Simulation summary

compound & symmetry & case & theory & remark & result \\
\hline
Bi4Sb2Se3Te6 & P3m1, No. 156 & neutral Bi-on-Sb antisite defect (next to 3 Se and 3 Te), 60-atom cell & r2SCAN+D3(BJ) & - & mean outward displacement of first-shell atoms from the defect site 0.063 Å; maximum host-atom displacement 0.137 Å \\
Co5Cr & Amm2, No. 38 & - & DFT (PBEsol) & doubtful & cell parameter a 3.927 Å; unit cell dimension b 2.459 Å; lattice constant c 12.77 Å; mass density 9.334 g/cm^3; average nearest-neighbor distance ⟨dNN⟩ 2.418 Å; shortest interatomic distance 2.412 Å \\